Computed values

| Crystal | Symmetry | System | Functional | Computed band gap [eV] | observed |
|---|---|---|---|---|---|
| CrSi₂ | Fddd | - | HSE06 | 0.72 | CrSi2 (P6222): band gap 0.3 eV (approximate) |
| RbO₄Br | Pnma | - | SCAN | 4.30 | - |
| YAcSr₂O₄I₂ | Amm2 | - | DD-r2SCANH | 5.08 | - |
| Zn₂Ir₃Y₃Mg | Amm2 | (010)-oriented surface, thickness t = 12.2 Å | HSE12s | 0.00 | - |